Compound  Space group  System  Functional  Remark  γ_surf [J/m²]
Co₈Ir  I4/mmm, No. 139  (001) facet, film thickness 3.5 Å  PBEsol  -  2.89
ZnAg₂Sc  P4mm, No. 99  (110) facet, film thickness 9.4 Å  HSE06  doubtful: it includes the strain energy of another functional's geometry  0.99